Computed values

According to ωB97M-V//r²SCAN+rVV10, the reaction PH3 → PH2* + H* on H-capped germanium (100)-(2×1) surface, one H on each atom of the dimers (supercell area of 1.28 nm²) (remark: not checked against measurements) has a reaction energy before product desorption, relative to the separated reactants of -0.22 eV.